First-principles data

compound  space group  system  functional  remark  result  experiment
AlB4N5  I-4m2  -  DFT (r2SCAN)  -  lattice constant a 2.644 Å; lattice constant c 19.15 Å; density 3.479 g/cm³; mean distance to the nearest neighbour 1.613 Å; shortest distance from N to its first shell of neighbours 1.588 Å; longest distance from N to its first shell of neighbours 1.597 Å  -
RuCuAl2  Fm-3m  -  PET-OMAD-S (machine-learned potential)  -  bulk modulus 163 GPa  -
ordered Sc0.5Al0.5N  Pmc2_1  -  TM  -  calculated smallest direct gap 2.466 eV  -
Ga2Al2As3Sb  C2  -  optB86b-vdW  -  volume 24.7 Å³ per atom  -
Cs2PbClI3Br2  Fmm2  -  PET-OMat-S (machine-learned potential)  -  highest zone-centre vibration of the computed cell 215.2 cm⁻¹  -
ZrFeRhGa  F-43m  -0.75% equibiaxial strain in (001)  MS-PBEl  -  volume 14.5 Å³ per atom  -
21R-SiC  R3m  uniaxial strain ε = +2.4% along [1-100]  GFN1-xTB (tight binding)  -  calculated band gap 2.10 eV  unstrained SiC (21R, R3m): band gap 2.86 eV (exciton energy gap, at 4.2 or 6 K)
YAgSeS  Cm  -  WC  -  hole mass (harmonic mean over directions) 0.379 m_e  -
Sc2CdO4  R3m  -  DFT (r2SCAN)  doubtful: two programs disagree under PBEsol  hole mass (harmonic mean over directions) 1.658 m_e  -
ordered Na0.5Li0.5O  P6_3/mmc  -  WC  -  calculated smallest direct gap 1.661 eV  -
CdSnAsSb  R3m  +1.5% uniaxial strain along [0001]  DFT (PBEsol)  -  volume 31.2 Å³ per atom  -
FeB-type TiSi  -  shear strain of +2.25% between the [100] and [010] directions  revTPSS  -  density of states within about 0.2 eV of the Fermi level 0.290 states/eV per atom; energy relative to the unstrained cell 3.942 meV/atom; shear stress 3.863 GPa  -
WRu3Cu2  P4/mmm  -  PET-OMAD-S (machine-learned potential)  without LO-TO splitting  highest zone-center phonon 252 cm⁻¹  -
Pb5SSe3Te  I4mm  uniaxial strain ε = -2.25% along [001]  revTPSS  -  calculated smallest direct gap 0.335 eV  -
CaIrSn3  I4mm  -  PET-OMat-S (machine-learned potential)  without LO-TO splitting  highest zone-center phonon 202 cm⁻¹  -
NbW2Pt3  P4/mmm  -  DFT (PBEsol)  -  volume 15.3 Å³ per atom  -